Computed values

Ge₂PSe₃Y₆ (space group C2/m); DFT-r2SCAN; calculated energy band gap 0.00 eV
C₂₄H₂₇NO₆ (space group P1); r²SCAN+rVV10; hull distance 159 meV per atom; cohesion energy 4.92 eV/atom; volumetric mass density 1.38 g/cc